First-principles data

harmonic transition-state theory on r2SCAN+rVV10//rev-vdW-DF2 predicts that the reaction CH2CH* → CH2C* + H* on Si-terminated CoSi2(111) (remark: the same calculation in rev-vdW-DF2 missed its lab check on barriers) has a log10 of the forward rate constant in s⁻¹ (200 °C) of 1.4, a log10 of the forward rate constant in s⁻¹ (300 °C) of 3.6, a log10 of the forward rate constant in s⁻¹ (400 °C) of 5.2 and a log10 of the backward rate constant in s⁻¹ (300 °C, per site at unit coverages) of 8.5. harmonic transition-state theory on RPBE//rev-vdW-DF2 gives the reaction Me-amd* + CH3OH* → HMe-amd* + CH3O* on Ru(0001) (HMe-amd: N,N'-dimethylacetamidine, Me-amd: N,N'-dimethylacetamidinate) a log10 of the forward rate constant in s⁻¹ (200 °C, per site at unit coverages) of 7.7, a log10 of the forward rate constant in s⁻¹ (300 °C, per site at unit coverages) of 8.3, a log10 of the forward rate constant in s⁻¹ (400 °C, per site at unit coverages) of 8.6 and a log10 of the backward rate constant in s⁻¹ (300 °C, per site at unit coverages) of 10.1. harmonic transition-state theory on optB88-vdW//rev-vdW-DF2 predicts that Rh(CH2CHCH)(CO)2(ads) → Rh(CO)2(ads) + CH2CHCH(ads) on Rh(211) (remark: the same calculation in rev-vdW-DF2 missed its lab check on barriers) has a log10 of the forward rate constant in s⁻¹ (200 °C) of 9.5, a log10 of the forward rate constant in s⁻¹ (300 °C) of 10.1, a log10 of the forward rate constant in s⁻¹ (400 °C) of 10.5 and a log10 of the backward rate constant in s⁻¹ (300 °C, per site at unit coverages) of 10.2. harmonic transition-state theory on optB88-vdW//rev-vdW-DF2 predicts that the reaction Mo(cyclo[C(CH2)CHCHCHCHCH])(PhMe)* → Mo(PhMe)* + cyclo[C(CH2)CHCHCHCHCH]* on Mo(110) (remark: the same calculation in rev-vdW-DF2 missed its lab check on barriers; the saddle has no imaginary mode on a rigid slab; the barrier may be far too high, as the path may not begin at the reactant's lowest pose) has a log10 of the forward rate constant in s⁻¹ (200 °C) of -0.1, a log10 of the forward rate constant in s⁻¹ (300 °C) of 2.3, a log10 of the forward rate constant in s⁻¹ (400 °C) of 4.0 and a log10 of the backward rate constant in s⁻¹ (300 °C, per site at unit coverages) of -3.5. harmonic transition-state theory on rev-vdW-DF2 gives the elementary step AlH(CH3)* + * → Al(CH3)* + H* on Al3Ta(110) with Al termination (remark: this method missed its lab check on barriers) a log10 of the forward rate constant in s⁻¹ (200 °C) of 6.9, a log10 of the forward rate constant in s⁻¹ (300 °C) of 8.1 and a log10 of the forward rate constant in s⁻¹ (400 °C) of 9.0. harmonic transition-state theory on rev-vdW-DF2 predicts that the reaction SiF3* → SiF2* + F* on Si-terminated PtSi(011) (axes b < a < c) (remark: this method missed its lab check on barriers) has a log10 of the forward rate constant in s⁻¹ (200 °C) of 6.0, a log10 of the forward rate constant in s⁻¹ (300 °C) of 7.1, a log10 of the forward rate constant in s⁻¹ (400 °C) of 7.9 and a log10 of the backward rate constant in s⁻¹ (300 °C, per site at unit coverages) of 6.1. harmonic transition-state theory on r2SCAN+rVV10//rev-vdW-DF2 predicts that the reaction acac* → CH3CCHC(CH3)O* + O* on Al-terminated RuAl(100) (acac: acetylacetonate) (remark: the same calculation in rev-vdW-DF2 missed its lab check on barriers) has a log10 of the forward rate constant in s⁻¹ (200 °C) of 6.5, a log10 of the forward rate constant in s⁻¹ (300 °C) of 7.7, a log10 of the forward rate constant in s⁻¹ (400 °C) of 8.6 and a log10 of the backward rate constant in s⁻¹ (300 °C, per site at unit coverages) of 7.2. harmonic transition-state theory on RPBE//rev-vdW-DF2 gives the W(110) surface reaction H* + Zn(C2H5)* → C2H6* + Zn* (remark: a lower path, on which other bonds change too, may exist) a log10 of the forward rate constant in s⁻¹ (200 °C, per site at unit coverages) of -5.0, a log10 of the forward rate constant in s⁻¹ (300 °C, per site at unit coverages) of -1.8, a log10 of the forward rate constant in s⁻¹ (400 °C, per site at unit coverages) of 0.4 and a log10 of the backward rate constant in s⁻¹ (300 °C, per site at unit coverages) of 0.0. harmonic transition-state theory on r2SCAN+rVV10//rev-vdW-DF2 gives the elementary step CH3N* → CH2N* + H* on the Si-terminated (210) surface of TiSi (cell with b < c < a) (remark: the same calculation in rev-vdW-DF2 missed its lab check on barriers) a log10 of the forward rate constant in s⁻¹ (200 °C) of 5.0, a log10 of the forward rate constant in s⁻¹ (300 °C) of 6.3, a log10 of the forward rate constant in s⁻¹ (400 °C) of 7.2 and a log10 of the backward rate constant in s⁻¹ (300 °C, per site at unit coverages) of 10.9. harmonic transition-state theory on rev-vdW-DF2 predicts that the reaction cyclo[CH(SiI)CHCHCHCH]* → cyclo[CH(Si)CHCHCHCH]* + I* on Si-terminated tetragonal MoSi2(112) (remark: this method missed its lab check on barriers; close to its periodic image, so may depend on the cell's size; the saddle is mainly another motion than the bond's breaking) has a log10 of the forward rate constant in s⁻¹ (200 °C) of 7.7, a log10 of the forward rate constant in s⁻¹ (300 °C) of 8.8, a log10 of the forward rate constant in s⁻¹ (400 °C) of 9.5 and a log10 of the backward rate constant in s⁻¹ (300 °C, per site at unit coverages) of 7.9. harmonic transition-state theory on r2SCAN+rVV10//rev-vdW-DF2 gives CHC(O)O(ads) → CO2(ads) + CH(ads) on Ir(111) (remark: the same calculation in rev-vdW-DF2 missed its lab check on barriers) a log10 of the forward rate constant in s⁻¹ (200 °C) of 7.8, a log10 of the forward rate constant in s⁻¹ (300 °C) of 8.8, a log10 of the forward rate constant in s⁻¹ (400 °C) of 9.6 and a log10 of the backward rate constant in s⁻¹ (300 °C, per site at unit coverages) of 0.0. harmonic transition-state theory on RPBE//rev-vdW-DF2 predicts that CH3CH(CH3)NC(CH2)NCH(CH3)CH3(ads) → CH3CH(CH3)NC(CH2)NC(CH3)CH3(ads) + H(ads) on NiSi(111) with mixed Ni/Si termination (remark: the barrier may be too low, as DFT didn't follow the whole path) has a log10 of the forward rate constant in s⁻¹ (200 °C) of -1.0, a log10 of the forward rate constant in s⁻¹ (300 °C) of 1.4, a log10 of the forward rate constant in s⁻¹ (400 °C) of 3.0 and a log10 of the backward rate constant in s⁻¹ (300 °C, per site at unit coverages) of 3.7.